Compound  Case  Functional  Remark  Result
5-layer stack of MoS2 in AbA BaB AcA CaC AcA stacking  sites lettered from the bottom, anions in capitals  rev-vdW-DF2  not checked against measurements  mean on-site electrostatic potential of layer 2 with respect to that of layer 1 (layers labeled from the bottom) 9.0 mV; mean on-site electrostatic potential of layer 3 with respect to that of layer 2 (layers labeled from the bottom) -62.1 mV; mean on-site electrostatic potential of layer 4 with respect to that of layer 3 (layers labeled from the bottom) -1.7 mV; mean on-site electrostatic potential of layer 5 with respect to that of layer 4 (layers labeled from the bottom) -8.8 mV
8-formula-unit SrHfO3 perovskite supercell with 1 Mg substituted for Sr  stress-free, space group Pm  r2SCAN+rVV10  not checked against measurements  fraction of O character at the top of the valence band 0.95; CBM Hf fraction 0.82; CBM Sr fraction 0.12; CBM O fraction 0.06